First-principles data

Within HSE06 hybrid DFT, brownmillerite Ca2Cr2O5 is found to have a sizes of the largest moments within atomic spheres (Cr) of 2.38 μB. monoclinic Tl2NdTbSe4 [P2/m, #10] was studied in r²SCAN+rVV10, where its band centre from the valence band top (filled shells, Se 4p) equals -2.60 eV. Within r2SCAN meta-GGA, Rb2Mg2O3 [P21/c] is found to have an electron mass (at 8° from [10−1]) of 0.34 m_e, an electron mass (along b) of 0.35 m_e and an electron mass (at 2° from [101]) of 0.41 m_e. Within r2SCAN meta-GGA, orthorhombic Ba3Zn2Ga3 [Cmcm, #63] is found to have a resistivity times mean free path along worst axis of 54.4 ×10⁻¹⁶ Ω m².